DFT results

1. monoclinic Zr$_3$V$_2$C$_5$ (C2/m), neutral zirconium monovacancy (v$_\text{Zr}$) (site 2 of 2), 30-atom supercell, elemental reference states: r²SCAN+D3(BJ)-ATM (remark: doubtful: it includes the strain energy of another functional's geometry) defect formation energy 6.94 eV
2. trigonal Hf$_2$Zr$_2$NbS$_{10}$ (P3m1), neutral sulfur monovacancy (VS) (site 1 of 10), 45-atom supercell, elemental reference states: PET-OMAD-S (machine-learned potential) (remark: doubtful: it includes the strain energy of another functional's geometry) defect formation energy 2.93 eV